First-principles data

tetragonal Ba₂Sr₄As₃O₂ [I4/mmm, #139]
functional: r2SCAN+rVV10
electrons per atom (filled shells, Ba 5p): 5.9
band centre from the Fermi level (filled shells, Ba 5p): -12.54 eV
electrons per atom (filled shells, As 4s): 1.8
band centre from the Fermi level (filled shells, As 4s): -8.86 eV
electrons per atom (filled shells, As 4p): 4.8
band centre from the Fermi level (filled shells, As 4p): -0.70 eV

triclinic Tl₂UO₂(PO₄)₂ [P1̄, #2]
functional: r²SCAN
mean Bader charge (Tl): 1.34 e
mean Bader charge (U): 3.09 e
mean Bader charge (P): 3.86 e
mean Bader charge (O): -1.35 e

triclinic C₁₂H₁₀CuIN₆ [P1̄, #2]
functional: r2SCAN+rVV10 shifted to the HSE06 gap
refractive index at 589 nm (at 50° from a): 1.76
refractive index at 589 nm (at 36° from c): 2.19
refractive index at 589 nm (at 38° from b): 2.25

monoclinic CaMgAmNbO₆ [Pc, #7]
functional: r²SCAN
sizes of spin moments (with spin-orbit coupling, Am): 5.19 μB
net spin moment (with spin-orbit coupling): 5.84 μB per formula unit

rhombohedral K₂SnSi₃O₉ [R3, #146]
functional: r²SCAN
formation energy: -2.69 eV/atom

hexagonal TiIrAl [P6̄2m, #189]
functional: r²SCAN
electrons per atom (filled shells, Ti 3d): 2.8
band centre from the Fermi level (filled shells, Ti 3d): -2.34 eV
electrons per atom (filled shells, Ir 5d): 8.0
band centre from the Fermi level (filled shells, Ir 5d): -3.55 eV
electrons per atom (filled shells, Al 3p): 2.4
band centre from the Fermi level (filled shells, Al 3p): -3.62 eV

Sr6S5 [C2/m]
functional: r2SCAN+rVV10
electrons outside the atoms per formula unit: 0.90

Ba2Rh5Sn4 [Fmmm]
functional: r²SCAN
absorption of a small sphere in water (400 to 700 nm): 22 μm²/μm³
absorption of a small sphere in water (700 to 1350 nm): 5.5 μm²/μm³